Task: estimate the PW91 result for Al₁₀InGaN₁₂ [C2/m] (remark: doubtful: it includes the strain energy of another functional's geometry).
Answer: energy of mixing from Al5InN6 and Al5GaN6 in the C2/m structure 5.191 meV/atom